{"formula": "Ga2AlSe2S2", "sg": "R-3m", "xc": "r²SCAN+rVV10", "heat of formation [eV per atom]": -0.87}
{"formula": "Zn3Te4", "sg": "C2/c, monoclinic", "xc": "r²SCAN+rVV10", "heat of formation [eV per atom]": -0.38}
{"formula": "Sc2SiSe", "sg": "Cmcm", "xc": "DFT-r2SCAN", "heat of formation [eV per atom]": -1.37}
{"formula": "Ti2GeO6", "sg": "Ibam, orthorhombic", "xc": "DFT-r2SCAN", "heat of formation [eV per atom]": -2.71}
{"formula": "Ta6Hf2B6C5", "sg": "P-6m2, hexagonal", "xc": "DFT-r2SCAN", "heat of formation [eV per atom]": -0.73}
{"formula": "Mn15CuSe15At", "sg": "Cm, monoclinic", "xc": "DFT-HSE06", "heat of formation [eV per atom]": -0.99}
{"formula": "Gd7Ti5O20", "sg": "Pmc21", "xc": "DFT-r2SCAN", "heat of formation [eV per atom]": -3.57}
{"formula": "Sn7Sr16TeO32", "sg": "P2/m, monoclinic", "xc": "r²SCANh", "heat of formation [eV per atom]": -2.57}
{"formula": "TaNbC2", "sg": "P63/mmc", "xc": "DFT-r2SCAN", "heat of formation [eV per atom]": -0.69}
{"formula": "Cs2Ge2O3", "sg": "I213, cubic", "xc": "r²SCAN+rVV10", "heat of formation [eV per atom]": -1.62}
{"formula": "SiB39P40", "sg": "P-4, tetragonal", "xc": "r²SCAN+rVV10", "heat of formation [eV per atom]": -0.46}
{"formula": "V2SnO6", "sg": "C2/m, monoclinic", "xc": "DFT-r2SCAN", "heat of formation [eV per atom]": -2.23}
{"formula": "Hf2GeN", "sg": "P63/mmc, hexagonal", "xc": "DFT-r2SCAN", "heat of formation [eV per atom]": -1.19}
{"formula": "Sc3RbO5", "sg": "Pnma, orthorhombic", "xc": "DFT-r2SCAN", "heat of formation [eV per atom]": -3.47}
{"formula": "Ge5O8", "sg": "P21/c", "xc": "DFT-r2SCAN", "heat of formation [eV per atom]": -1.64}
{"formula": "orthorhombic beryllium silicon nitride", "sg": "Pna21, orthorhombic", "xc": "r²SCANh", "heat of formation [eV per atom]": -1.42}
{"formula": "Ti(NO3)4 (titanium(IV) nitrate)", "sg": "P21/c, monoclinic", "xc": "r²SCAN+rVV10", "heat of formation [eV per atom]": -0.81}
{"formula": "InAgZr", "sg": "Pnma, orthorhombic", "xc": "DFT-r2SCAN", "heat of formation [eV per atom]": -0.17}
{"formula": "WCoN2", "sg": "P63/mmc, hexagonal", "xc": "DFT-r2SCAN", "heat of formation [eV per atom]": -0.35}
{"formula": "BaZnSi", "sg": "I41md", "xc": "DFT-r2SCAN", "heat of formation [eV per atom]": -0.38}
{"formula": "FeSi-type ruthenium monosilicide", "sg": "P213, cubic", "xc": "DFT-r2SCAN", "heat of formation [eV per atom]": -0.65, "lab value": "RuSi (phase not stated): formation enthalpy = -67 kJ/mol (298 K)"}
{"formula": "V2O(BO3)", "sg": "Pnma", "xc": "DFT-r2SCAN", "heat of formation [eV per atom]": -2.57}
{"formula": "MoV", "sg": "Pm-3m, cubic", "xc": "DFT-PBEsol", "heat of formation [eV per atom]": -0.12}
{"formula": "AlCaBO4", "sg": "Pnma, orthorhombic", "xc": "DFT-r2SCAN", "heat of formation [eV per atom]": -3.11}
{"formula": "V2AsSe", "sg": "P21/m, monoclinic", "xc": "DFT-PBEsol", "heat of formation [eV per atom]": -0.61}
{"formula": "Ti36N42H", "sg": "P3, trigonal", "case": "no spin", "xc": "DFT-r2SCAN", "heat of formation [eV per atom]": -1.78}
{"formula": "Ga2AgLiO4", "sg": "P-3m1, trigonal", "xc": "DFT-r2SCAN", "heat of formation [eV per atom]": -1.80}
{"formula": "Ga3In8Pd2Ni26MgN8", "sg": "Pm, monoclinic", "xc": "DFT-r2SCAN", "heat of formation [eV per atom]": -0.15}
{"formula": "CuNiAsO4", "sg": "Cmcm", "xc": "r²SCAN+U", "heat of formation [eV per atom]": -1.17}
{"formula": "Al13Cu2Ni12Ge2", "sg": "P-3m1, trigonal", "xc": "DFT-r2SCAN", "heat of formation [eV per atom]": -0.53}
{"formula": "BaMg2Al2N4", "sg": "P4/m", "xc": "DFT-r2SCAN", "heat of formation [eV per atom]": -1.21}
{"formula": "Sn2Hf3B3", "sg": "P-6m2, hexagonal", "xc": "DFT-PBEsol", "heat of formation [eV per atom]": -0.77}